## the gas-phase reaction Mo(CO)5(N2) → Mo(CO)4(N2) + CO
a collision-limit estimate on ωB97M(2)//PBE0-D3(BJ) results
remark: not checked against measurements
log10 k_∞ (s⁻¹), upper bound, 200 °C: 0.7
log10 k_∞ (s⁻¹), upper bound, 300 °C: 3.8
log10 k_∞ (s⁻¹), upper bound, 400 °C: 6.0

## gas-phase reaction Ru(CO)5 → Ru(CO)4 + CO
a collision-limit estimate on r2SCAN-D4//PBE0-D3(BJ) results
remark: not checked against measurements
log10 k_∞ (s⁻¹), upper bound, 200 °C: 1.9
log10 k_∞ (s⁻¹), upper bound, 300 °C: 4.8
log10 k_∞ (s⁻¹), upper bound, 400 °C: 6.8

## gas-phase reaction GeCl → Ge + Cl
a collision-limit estimate on ωB97M(2)//PBE0-D3(BJ) results
remark: not checked against measurements
log10 k_∞ (s⁻¹), upper bound, 200 °C: -28.2
log10 k_∞ (s⁻¹), upper bound, 300 °C: -20.7
log10 k_∞ (s⁻¹), upper bound, 400 °C: -15.5

## gas-phase reaction WOI4 → WOI3 + I
a collision-limit estimate on ωB97M-V//PBE0-D3(BJ) results
remark: not checked against measurements; unsure, as CCSD(T) disagrees
log10 k_∞ (s⁻¹), upper bound, 200 °C: 8.3
log10 k_∞ (s⁻¹), upper bound, 300 °C: 9.9
log10 k_∞ (s⁻¹), upper bound, 400 °C: 11.1

## gas-phase reaction AlCl2(OSiH3) → AlCl2 + OSiH3
a collision-limit estimate on ωB97M(2)//PBE0-D3(BJ) results
remark: not checked against measurements
log10 k_∞ (s⁻¹), upper bound, 200 °C: -42.9
log10 k_∞ (s⁻¹), upper bound, 300 °C: -32.2
log10 k_∞ (s⁻¹), upper bound, 400 °C: -24.7

## gas-phase reaction TiH → Ti + H
a collision-limit estimate on ωB97M-V//PBE0-D3(BJ) results
remark: not checked against measurements; a ground state's spin is unsure
log10 k_∞ (s⁻¹), upper bound, 200 °C: -9.9
log10 k_∞ (s⁻¹), upper bound, 300 °C: -5.5
log10 k_∞ (s⁻¹), upper bound, 400 °C: -2.4

## gas-phase reaction ZrF(OMe)3 → ZrF(OMe)2 + OMe
a collision-limit estimate on ωB97M-V//PBE0-D3(BJ) results
remark: not checked against measurements
log10 k_∞ (s⁻¹), upper bound, 200 °C: -32.0
log10 k_∞ (s⁻¹), upper bound, 300 °C: -22.8
log10 k_∞ (s⁻¹), upper bound, 400 °C: -16.4

## gas-phase reaction AlCl3(NHMe2) → AlCl3 + HNMe2
a collision-limit estimate on PBE0-D3(BJ) results
remark: not checked against measurements
log10 k_∞ (s⁻¹), upper bound, 200 °C: -1.4
log10 k_∞ (s⁻¹), upper bound, 300 °C: 2.0
log10 k_∞ (s⁻¹), upper bound, 400 °C: 4.5

## gas-phase reaction SeMeCl → SeCl + Me
a collision-limit estimate on PBE0-D3(BJ) results
remark: not checked against measurements
log10 k_∞ (s⁻¹), upper bound, 200 °C: -11.0
log10 k_∞ (s⁻¹), upper bound, 300 °C: -6.1
log10 k_∞ (s⁻¹), upper bound, 400 °C: -2.6

## gas-phase reaction V(nPr)4 → V(nPr)3 + nPr
a collision-limit estimate on r2SCAN-D4//PBE0-D3(BJ) results
remark: not checked against measurements
log10 k_∞ (s⁻¹), upper bound, 200 °C: -1.1
log10 k_∞ (s⁻¹), upper bound, 300 °C: 2.6
log10 k_∞ (s⁻¹), upper bound, 400 °C: 5.2

## gas-phase reaction ZnMe(NiPr2) → ZnMe + NiPr2
a collision-limit estimate on ωB97M-V//PBE0-D3(BJ) results
remark: not checked against measurements; unsure, as CCSD(T) disagrees
log10 k_∞ (s⁻¹), upper bound, 200 °C: -14.6
log10 k_∞ (s⁻¹), upper bound, 300 °C: -8.8
log10 k_∞ (s⁻¹), upper bound, 400 °C: -4.7

## the gas-phase reaction TaCl4(NMe2) → TaCl4 + NMe2
a collision-limit estimate on CCSD(T)//PBE0-D3(BJ) results
remark: not checked against measurements
log10 k_∞ (s⁻¹), upper bound, 200 °C: -15.6
log10 k_∞ (s⁻¹), upper bound, 300 °C: -9.6
log10 k_∞ (s⁻¹), upper bound, 400 °C: -5.4

## the gas-phase reaction Ti(nPr)(OMe)3 → Ti(OMe)3 + nPr
a collision-limit estimate on PBE0-D3(BJ) results
remark: not checked against measurements
log10 k_∞ (s⁻¹), upper bound, 200 °C: -2.2
log10 k_∞ (s⁻¹), upper bound, 300 °C: 2.0
log10 k_∞ (s⁻¹), upper bound, 400 °C: 4.9

## gas-phase reaction CrO2 → CrO + O
a collision-limit estimate on PBE0-D3(BJ) results
remark: not checked against measurements
log10 k_∞ (s⁻¹), upper bound, 200 °C: -36.3
log10 k_∞ (s⁻¹), upper bound, 300 °C: -27.0
log10 k_∞ (s⁻¹), upper bound, 400 °C: -20.5

## gas-phase reaction Li(iPrCp) → Li + iPrCp
a collision-limit estimate on PBE0-D3(BJ) results
remark: not checked against measurements
log10 k_∞ (s⁻¹), upper bound, 200 °C: -19.4
log10 k_∞ (s⁻¹), upper bound, 300 °C: -13.0
log10 k_∞ (s⁻¹), upper bound, 400 °C: -8.5

## the gas-phase reaction [NbBr5]2 → 2 NbBr5
a collision-limit estimate on r2SCAN-D4//PBE0-D3(BJ) results
remark: not checked against measurements; at the collision or kT/h limit
log10 k_∞ (s⁻¹), upper bound, 200 °C: 13.0

## gas-phase reaction PMe2(tBu) → PMe2 + tBu
a collision-limit estimate on PBE0-D3(BJ) results
remark: not checked against measurements
log10 k_∞ (s⁻¹), upper bound, 200 °C: -7.9
log10 k_∞ (s⁻¹), upper bound, 300 °C: -3.0
log10 k_∞ (s⁻¹), upper bound, 400 °C: 0.4

## the gas-phase reaction InH3(PMe3) → InH3 + PMe3
a collision-limit estimate on PBE0-D3(BJ) results
remark: not checked against measurements
log10 k_∞ (s⁻¹), upper bound, 200 °C: 6.8
log10 k_∞ (s⁻¹), upper bound, 300 °C: 8.5
log10 k_∞ (s⁻¹), upper bound, 400 °C: 9.8

## the gas-phase reaction Sb(iPr)Cl2 → SbCl2 + iPr
a collision-limit estimate on r2SCAN-D4//PBE0-D3(BJ) results
remark: not checked against measurements
log10 k_∞ (s⁻¹), upper bound, 200 °C: -2.3
log10 k_∞ (s⁻¹), upper bound, 300 °C: 1.5
log10 k_∞ (s⁻¹), upper bound, 400 °C: 4.2

## gas-phase reaction SiMe3(OMe) → SiMe2(OMe) + Me
a collision-limit estimate on ωB97M(2)//PBE0-D3(BJ) results
remark: not checked against measurements
log10 k_∞ (s⁻¹), upper bound, 200 °C: -24.8
log10 k_∞ (s⁻¹), upper bound, 300 °C: -17.2
log10 k_∞ (s⁻¹), upper bound, 400 °C: -11.9

## gas-phase reaction BH2(NiPr2) → BH2 + NiPr2
a collision-limit estimate on ωB97M(2)//PBE0-D3(BJ) results
remark: not checked against measurements
log10 k_∞ (s⁻¹), upper bound, 200 °C: -41.2
log10 k_∞ (s⁻¹), upper bound, 300 °C: -30.6
log10 k_∞ (s⁻¹), upper bound, 400 °C: -23.2

## gas-phase reaction AlCl2(NHEt) → AlCl2 + NHEt
a collision-limit estimate on ωB97M(2)//PBE0-D3(BJ) results
remark: not checked against measurements
log10 k_∞ (s⁻¹), upper bound, 200 °C: -27.3
log10 k_∞ (s⁻¹), upper bound, 300 °C: -19.2
log10 k_∞ (s⁻¹), upper bound, 400 °C: -13.5

## the gas-phase reaction SiCl2(NH2)2 → SiCl2(NH2) + NH2
a collision-limit estimate on PBE0-D3(BJ) results
remark: not checked against measurements
log10 k_∞ (s⁻¹), upper bound, 200 °C: -30.3
log10 k_∞ (s⁻¹), upper bound, 300 °C: -21.7
log10 k_∞ (s⁻¹), upper bound, 400 °C: -15.7

## gas-phase reaction SnEt4 → SnEt3 + Et
a collision-limit estimate on ωB97M-V//PBE0-D3(BJ) results
remark: not checked against measurements
log10 k_∞ (s⁻¹), upper bound, 200 °C: -9.7
log10 k_∞ (s⁻¹), upper bound, 300 °C: -4.4
log10 k_∞ (s⁻¹), upper bound, 400 °C: -0.7